| compound | system | functional | remark | result |
|---|---|---|---|---|
| SiCl₃F* on Si-terminated Mo₃Si(110) | - | detailed balance with unit sticking on optB88-vdW//rev-vdW-DF2 | the same calculation in rev-vdW-DF2 missed its lab check on binding energies | log10(k_des/s⁻¹) at 200 °C 11.2; log10(k_des/s⁻¹) at 300 °C 11.9; log10(k_des/s⁻¹) at 400 °C 12.4 |
| gaseous ZrF4(thf) | name: tetrafluoro(tetrahydrofuran)zirconium | ωB97X-D3(BJ) | - | ZPE correction 3.489 eV |
| surface vacancy in fcc Rh(110) | extended 160-site supercell, bulk-truncated surface | RPBE | the same calculation in r2SCAN missed its lab check on pure metals' adatoms | migration energy along [1̄10] 1.07 eV; migration barrier perpendicular to [1̄10] 1.38 eV |
| gaseous Rh(SiH2Cl)Cl2 | - | ωB97X-D3(BJ) | - | dipole moment 1.75 D |
| peracetic acid (PAA) oxidation of the Si–Si bond of the Si model cluster SiH₂(OH)–SiH₃ in aqueous solution | 3 additional explicit water molecules, 1 M etchant, stepwise oxidation | PBE0-D3(BJ)/SMD//B3LYP-D4 | this method missed its lab check | free energy of the pre-reaction complex with respect to the isolated reactants at 25 °C 15.8 kJ mol⁻¹; free energy of the adduct intermediate relative to the isolated reactants at 25 °C 70.1 kJ mol⁻¹; ΔG‡ of TS2 measured from the separated reactants at 25 °C (Si–O formation with Si–Si and O–O scission) 74.0 kJ mol⁻¹; product-complex free energy at 25 °C, referenced to the free reactants -499.6 kJ mol⁻¹ |
| amorphous-phase SiO₂ | one NH3 molecule | transition-state theory on r²SCAN+rVV10 | not checked against measurements; a learned potential made the glass; may hold only below about 10^3 Pa; uncertain by an order of magnitude or more; a real film may be far more permeable; in some cells a lower path may be missing | 5-cell median of log₁₀ permeability at 25 °C in the dilute limit, with permeability in mol·m/(m²·s·Pa) -19.9 |
| amorphous phase of In-Ga-Zn-O with 3:2:1 cation stoichiometry | O atom (bonded to 2 Ga and 1 Zn at 1.83 to 1.94 Å), sample 2, generated by quenching, no defect introduced | r²SCAN | such values missed their lab check; a learned potential made the glass | ¹⁷O C_Q 4.64 MHz; electric-field-gradient (EFG) asymmetry η 0.40 |
| gas-phase dissociation Mo(NtBu)2⁻ → Mo(NtBu)⁻ + NtBu | - | ωB97M-V//ωB97X-D3(BJ) | not checked against measurements | E_diss at 0 K 5.15 eV |